Compound, Case, Theory, Remark, Result
bare RuAl(110), "Zr atom (bonded to 4 Cl, and to Ru of the surface) of intact adsorbed ZrCl4, coverage 1.00 per nm²", RPBE ΔSCF on r2SCAN+rVV10 geometries, "its lab check passed, but had no case like this; its calibration, in a metal, may not carry over; less sure for a transition metal in a compound", "core-level Zr 3d5/2 binding energy (from the Fermi level, calibrated to one measured line) 180.10 eV"
gas-phase electron-impact dissociative ionization ReO + e⁻ → O⁺ + Re + 2e⁻, -, B2GP-PLYP-D3(BJ)//ωB97X-D3(BJ), not checked against measurements; a ground state's spin is unsure; lacks the spin-orbit correction, thermochemical threshold energy at 0 K 18.72 eV